{"formula": "trigonal Se", "sg": "P3221, #154", "measured": "band gap 1.74 eV", "xc": "rev-vdW-DF2", "computed band gap [eV]": 0.6}